First-principles data

polar dissociation of an isolated CHF₂CN molecule to CHFCN⁺ and F⁻ by electron impact, parent molecule: difluoroacetonitrile
functional: B2GP-PLYP-D3(BJ)//ωB97X-D3(BJ)
remark: not checked against measurements
minimum energy thermochemically required for the reaction at 0 K: 10.91 eV

amorphous InGaZnO₄, Zn atom (bonded to 4 O; 3.95 Å from the defect) at an O vacancy holding one H (charge +1; as H on metal; the missing O was bonded to 1 In, 1 Ga and 1 Zn; nearest metals Zn at 2.0 Å, Ga at 2.0 Å, In at 2.5 Å, Ga at 2.7 Å and Ga at 3.1 Å)
functional: LAK on r2SCAN geometries
remark: such values missed their lab check; a learned potential made the glass
⁶⁷Zn C_Q: 29.1 MHz